## polar Pca2₁ ZrO2 containing Nd on 6.25% of cation sites together with compensating O-site vacancies on 1.56% of O sites, epitaxially strained to the (001) plane of the polar phase at 0% biaxial strain, in its own lowest-energy orientation, single Zr30Nd2O63 SQS
DFT (r2SCAN) results
remark: not checked against measurements
energy relative to the polar Pca21 film: 0.0 meV per formula unit

## amorphous phase of In-Ga-Zn-O with 3:1:1 cation stoichiometry, In atom (bonded to 5 O; 3.17 Å from the defect) at interstitial H (charge -1; as a hydroxyl; nearest metals Zn at 2.6 Å, In at 2.9 Å, In at 2.9 Å, Ga at 3.0 Å and In at 3.1 Å)
DFT (r2SCAN) results
remark: not checked against measurements; a learned potential made the glass; it may ionize in a larger cell; metals trap two of the electrons, and in HSE06 such forms are almost never as stable as charge +1; without the cell's charged background, about 0.2 eV higher per unit of positive charge; with the core hole its sign may differ
initial-state In 1s binding-energy shift (relative to its element's mean in the defect-free film): -0.12 eV
initial-state In 1s binding-energy shift (relative to the same atom without the defect): -0.01 eV

## amorphous-phase Al3O3N, reaction Al-O + NH3 → Al-NH2 + H-O of one molecule with one Al-O bond, one representative 1.77 Å bond, attacked Al coordinated by 3 O and 1 N, leaving O by 3 Al at 112° and 114° to that bond
PBE0-D3(BJ) on r2SCAN+rVV10 geometries results
remark: barely checked against measurements; a learned potential made the glass; other bonds change too; probably about 0.2 eV too low, to judge by coupled cluster on molecules; the search is unsure in glasses with a metal; includes the molecule's move from another atom, where it may react more easily; the attacked bond doesn't fully break; a higher saddle may lie on the way
activation barrier (from the molecule's lowest state beside the bond): 2.41 eV

## lithium- and phosphorus-codoped wurtzite AlN, with 12.5% and 12.5% of cation sites occupied, respectively, zero external stress, single Al36Li6P6N48 SQS cell, lowest-lying free (unconstrained) switching path found, 48-f.u. cell
HSE06 on r2SCAN+rVV10 geometries results
remark: not checked against measurements
switching barrier: 43.1 meV per formula unit

## CF2 adsorbed on bare Ru(10-10), coverage 1.09 per nm², intact
rev-vdW-DF2 results
remark: the same calculation in r2SCAN+rVV10 missed its lab check; at best metastable, as a reacted form is lower in r2SCAN+rVV10
adsorption energy (negative if bound): -2.75 eV

## wurtzite aluminum nitride [P63mc], Ir atom occupying an Al lattice site, charge +1, spin 1/2, about C1 symmetry, nucleus: N with 3 Al at 1.87 to 1.92 Å and 1 Ir at 1.99 Å, 1.99 Å from the atom with the most spin
hybrid DFT (HSE06) results
isotropic ¹⁴N hyperfine coupling a: 10.2 MHz
axial ¹⁴N hyperfine coupling b (A∥ = a + 2b): 6.40 MHz
quadrupole coupling eQVzz/h of ¹⁴N: 2.64 MHz
field-gradient asymmetry η: 0.34
net spin on the atom (in its Voronoi cell): 0.111 electrons
net s spin on the atom (in its PAW sphere): 0.004 electrons

## HfAl [Cmcm], interstitial C next to a vacancy of Hf
DFT (r2SCAN) results
remark: only metastable, as the same atoms are lower as a pair
relaxation volume (192-site supercell): -0.4 Å³
distance from the defect atom to the nearest Al atom: 2.03 Å
distance from the C defect atom to the center of the vacant site: 2.26 Å

## substitutional Sb at a top-layer Si site of Ni/Si-terminated NiSi(010), b < a < c setting
rev-vdW-DF2 results
height of Sb above the clean surface's top atoms: 0.57 Å
displacement of Sb from the lattice site: 0.62 Å
distance from Sb to the nearest Ni: 2.55 Å
distance from Sb to the nearest Si: 3.06 Å
Bader charge of Sb: 0.18 e
largest displacement of a host atom: 0.06 Å

## diamond cubic silicon [Fd-3m], Bi substitutional complexed with a native Si interstitial, total magnetic moment 0 μB for q = +1 and 1 μB for q = 0, metastable configuration at q = 0
HISS results
mass-weighted displacement ΔQ between the charge states (+1/0): 1.24 amu^½ Å
largest displacement of an atom between the charge states (+1/0): 0.09 Å

## beta-gallia, Sr atom occupying a Ga lattice site, charge +2, spin 3/2, on the Ga site with 6 O at a mean 2.00 Å, about Cs symmetry, nucleus: O with 3 Ga at 1.87 to 2.09 Å, 2.33 Å from the atom with the most spin, mean of 2 alike
r2SCAN on HSE06 geometries results
remark: a lower, rearranged state exists; a state with opposed spins is lower; the ground state is unsure
quadrupole coupling eQVzz/h of ¹⁷O: -3.73 MHz
net spin on the atom (in its Voronoi cell): 0.380 electrons

## rhombohedral ZnInGaO4 (indium gallium zinc oxide) [R3m], Gd atom occupying an In lattice site, ordered model, charge q = 0, n_def = 1×10²⁰ cm⁻³
PBEsol (partly with r2SCAN force constants) + T-matrix and Boltzmann transport results
remark: the same calculation in r2SCAN missed its lab check; the real, disordered material conducts heat much less well
mean phonon-defect scattering rate from the mass change alone (0.5 THz): 0.0024 ns⁻¹
mean phonon-defect scattering rate from the mass change alone (1 THz): 0.042 ns⁻¹
mean phonon-defect scattering rate from the mass change alone (1.5 THz): 0.26 ns⁻¹
mean phonon-defect scattering rate from the mass change alone (2 THz): 1.7 ns⁻¹
mean phonon-defect scattering rate from the mass change alone (3 THz): 7.0 ns⁻¹
mean phonon-defect scattering rate from the mass change alone (4 THz): 12 ns⁻¹

## Cu diffusion along the Σ5 (210)[001] symmetric tilt grain boundary in fcc Rh
RPBE results
remark: the same calculation in r2SCAN missed its lab check
migration barrier of the pair of substitutional Cu and a vacancy on Rh sites (along [001]): 1.00 eV
migration barrier of the pair of substitutional Cu and a vacancy on Rh sites (along [1-20]): 1.29 eV
migration barrier of the Cu interstitial or interstitialcy (along [001]): 1.20 eV
migration barrier of the Cu interstitial or interstitialcy (along [1-20]): 1.58 eV

## WC [P-6m2], N migration by the interstitial mechanism, at rest N takes a site of C and pushes that atom out, in the slowest direction, nearly isotropic
PBEsol + harmonic transition-state theory on rescaled r2SCAN geometries and vibrations results
remark: not checked against measurements; a lower path may have been missed; most of the impurity would be trapped at vacancies, so a measured diffusivity would be lower
log10 of the diffusivity in m²/s (100 °C): -37.6
log10 of the diffusivity in m²/s (400 °C): -23.4
log10 of the diffusivity in m²/s (800 °C): -16.7
activation energy of diffusion (Arrhenius slope at 400 °C): 2.37 eV
log10 of the diffusion prefactor D0 in m²/s (400 °C): -5.6

## ZnF2(110), ligand transfer F* + AlCl(CH3)2 → Cl* + AlF(CH3)2, which hands Cl to a top Zn atom (originally bonded to 5 F; already with 1 Cl in place of as many F), 1.65 nm² cell
ωB97M-V//r2SCAN+rVV10 results
remark: not checked against measurements
reaction energy (from the separated reactants to the separated products, in the surface's lowest form found): -0.48 eV

## 4H-silicon carbide, Ta atom occupying a Si lattice site, 4H polytype, charge 0, spin 1/2, on the quasi-cubic site of Si, about C1 symmetry, nucleus: Si with 4 C at 1.86 to 1.91 Å, 3.04 Å from the atom with the most spin
hybrid DFT (HSE06) results
remark: not fully relaxed
net spin on the atom (in its Voronoi cell): 0.019 electrons
net s spin on the atom (in its PAW sphere): 0.008 electrons
net p spin on the atom (in its PAW sphere): 0.004 electrons
net d spin on the atom (in its PAW sphere): 0.004 electrons

## cubic BeSe (beryllium selenide) [F-43m], under (111)[-1-12] shear, all other stress components relaxed
DFT (PBEsol) results
remark: not checked against measurements
engineering shear strain at the peak stress: 31.5 %

## hydroxylated rutile SnO2(110), with 4.7 terminal OH and 4.7 bridging OH per nm², reaction O-H* + Sn(OtBu)4 → O-Sn(OtBu)3* + tBuOH (first ligand exchange), 1.29 nm² cell
r2SCAN+rVV10 results
remark: not checked against measurements; sensitive to the slab's thickness
reaction energy (from the separated reactants to the separated products): -0.56 eV
reaction energy (from the separated reactants to the separated products, at the best site found): -1.16 eV
reaction energy (from the separated reactants to the adsorbed products, before desorption): -1.34 eV
desorption energy of the gaseous product: 0.77 eV

## gas-phase dissociative ionization e⁻ + Sn(iPr)(NMe2) → Sn(iPr)⁺ + NMe2 + 2 e⁻
CCSD(T)//ωB97X-D3(BJ) results
remark: not checked against measurements
thermochemical threshold energy at 0 K: 9.45 eV

## tetragonal CuAl2 (copper dialuminide) [I4/mcm], freestanding 3.11-nm-thick (110)-oriented thin film, 29-layer slab, Al-terminated on both sides, outermost Al–Al interlayer spacing 1.35 Å before relaxation, ordered H adlayer on the top surface at 4.9 atoms/nm², transport along [001] at 300 K
RPBE on rescaled r2SCAN geometries results
remark: not checked against measurements
ballistic conductance per width (Fermi level shifted by -0.2 eV): 28.5 G₀/nm
ballistic conductance per width (Fermi level shifted by -0.1 eV): 31.2 G₀/nm
ballistic conductance per width (Fermi level shifted by +0.1 eV): 28.8 G₀/nm
ballistic conductance per width (Fermi level shifted by +0.2 eV): 27.4 G₀/nm

## monoclinic zirconium oxide, Nb atom occupying a Zr lattice site complexed with a Sc atom occupying a Zr lattice site, charge -1, spin 1/2, about C1 symmetry, nucleus: Zr with 7 O at 2.04 to 2.29 Å, 3.41 Å from the atom with the most spin
r2SCAN on HSE06 geometries results
remark: hardly checked against measurements for such a metal; the isotropic part lacks core polarization; in a test radical the isotropic part was over 25% off the all-electron value
axial ⁹¹Zr hyperfine coupling b (A∥ = a + 2b): 0.70 MHz

## amorphous In-Ga oxide (In:Ga = 3:1), O atom (neighbours Ga at 1.87 Å (which has 5 O), Ga at 1.92 Å (4 O), In at 2.33 Å (6 O), In at 2.45 Å (6 O); 1.84 Å from the defect) at an O vacancy (charge +2; the missing O was bonded to 3 In and 1 Ga; nearest metals In at 2.1 Å, Ga at 2.4 Å, In at 2.5 Å, In at 2.7 Å and Ga at 3.3 Å)
HSE06 ΔSCF on r2SCAN geometries results
remark: not checked against measurements; a learned potential made the glass; without the cell's charged background, about 0.2 eV higher per unit of positive charge
core-level O 1s binding-energy shift (relative to its element's mean in the defect-free film): 0.56 eV

## orthorhombic IrSi (iridium monosilicide) [Pnma], freestanding 0.83-nm-thick (101)-oriented thin film, 12 atomic layers thick, Ir surface and Si subsurface layers 0.21 Å apart on each side before relaxation, [010] transport at 300 K, resolved by projection onto atom-centered spheres
DFT (r2SCAN) results
remark: magnetic here, unlike the bulk, perhaps spuriously; functionals differ widely on its moments
share of the ballistic conductance (layer 7 from the top, Ir): 25.9 %
share of the ballistic conductance (layer 8 from the top, Si): 1.4 %
share of the ballistic conductance (layer 9 from the top, Si): 1.0 %
share of the ballistic conductance (layer 10 from the top, Si): 1.8 %
share of the ballistic conductance (layer 11 from the top, Si): 2.1 %
share of the ballistic conductance (layer 12 from the top, Ir): 17.8 %

## alpha-quartz GeO2 [P3121], F on O's site next to F on O's site, charge +1, spin 1/2, about C1 symmetry
DD-PBE0 on HSE06 geometries results
remark: this charge is never the stable one
net spin on all the F atoms: 0.10 electrons
net spin on all the Ge atoms: 0.57 electrons
net spin on all the O atoms: 0.33 electrons

## amorphous SiO2 with a surface OH density of 4.1 nm⁻², reaction O-H* + O-Zr(OH)3* → (O)2Zr(OH)2* + H2O (condensation; following O-H* + ZrCl4 → O-ZrCl3* + HCl and then O-ZrCl3* + H2O → O-ZrCl2(OH)* + HCl and then O-ZrCl2(OH)* + H2O → O-ZrCl(OH)2* + HCl and then O-ZrCl(OH)2* + H2O → O-Zr(OH)3* + HCl; the grafted Zr is bonded to one O and one OH of the surface), slab area 1.45 nm² per cell
r2SCAN+rVV10 results
remark: may be largely strain; one patch of a glass that a learned potential made
length of the new Zr-O bond in the product: 2.02 Å

## one Mn interstitial in FSG (SiOF) with 7% F, q = +1, EF = Eg/2 above the VBM, average of the lowest-energy sites of all cells
HSE06 on r2SCAN geometries results
remark: not checked against measurements; the glass is a bond-switching model
solution energy (against a free Mn atom): -1.15 eV

## CH3CH2OH(ads) → CH3CH2O(ads) + H(ads) on acetylacetonate-covered Mo(110) (2.3 ligands/nm²), 1.75 nm² cell, acac: acetylacetonate
rev-vdW-DF2 results
remark: the layer has a lower arrangement that the search missed; the barrier may be too high, as the path starts above the reactants' lowest state
O-H distance in the transition state (breaking bond): 1.19 Å
magnitude of the transition state's imaginary frequency (rigid slab): 1078 cm-1
net Bader charge on the adsorbate in the transition state: -0.35 e
zero-point correction to the forward barrier: -0.20 eV

## amorphous In-Ga oxide (In:Ga = 1:1), O atom (bonded to 2 In and 1 Ga; 3.30 Å from the defect) at an O vacancy with one H 3.2 Å away (charge -1; as H on metal; the missing O was bonded to 1 In and 2 Ga; the metals nearest to the vacant site are In at 1.7 Å, Ga at 1.7 Å, Ga at 2.2 Å, Ga at 2.6 Å and Ga at 3.5 Å)
DFT (r2SCAN) results
remark: such values missed their lab check; a learned potential made the glass; metals trap two of the electrons, and in HSE06 such forms are almost never as stable as charge +1; includes a lasting rearrangement of the glass
quadrupole coupling C_Q of ¹⁷O: 3.82 MHz
field-gradient asymmetry η: 0.49

## a bilayer of H-WSeTe (Te-W-Se from the bottom) on H-WSeTe (Se-W-Te from the bottom) in AbA BcB stacking, sites lettered from the bottom, anions in capitals
HSE06-D3(BJ) on r2SCAN+rVV10 geometries results
remark: not checked against measurements
electrostatic potential step (vacuum above minus below): -28.0 mV

## monoclinic (P21/c) Hf0.5Zr0.5O2 with Mg on 3.12% of the cation sites and Ta on 6.25% of the cation sites, stress-free, one quasi-random Zr15Hf14Ta2MgO64 cell
DFT (PBEsol) results
remark: not checked against measurements
energy relative to the polar Pca21 phase: -55.3 meV per formula unit

## corundum (aluminium oxide), C atom occupying an O lattice site complexed with a Zr atom occupying an Al lattice site, lowest-energy structure taken separately for each charge
hybrid DFT (HSE06) results
remark: not checked against measurements
transition level above valence band (+1/0): 2.95 eV
pressure coefficient of the transition level's height above the valence band (+1/0): 3 meV/GPa
pressure coefficient of the transition level's depth below the conduction band (+1/0): 49 meV/GPa

## planar-constrained hexagonal h-AlN with 16.7% of the cations replaced by Ca and 16.7% by Ti, in-plane lattice fixed to that of wurtzite (0001) at 0% biaxial strain, one Al32Ca8Ti8N48 special quasirandom structure
r2SCAN+rVV10 results
remark: not checked against measurements
energy relative to the wurtzite film: 334.4 meV per formula unit

## amorphous phase of In-Ga-Zn-O with 1:1:4 cation stoichiometry, O atom (bonded to 1 Ga and 2 Zn; 3.16 Å from the defect) at an O vacancy (charge +2; the missing O was bonded to 2 In and 2 Zn; nearest metals Zn at 2.2 Å, Zn at 2.2 Å, Ga at 2.7 Å, In at 2.8 Å and In at 2.9 Å)
LAK on r2SCAN geometries results
remark: such values missed their lab check; a learned potential made the glass
quadrupole coupling C_Q of ¹⁷O: 4.87 MHz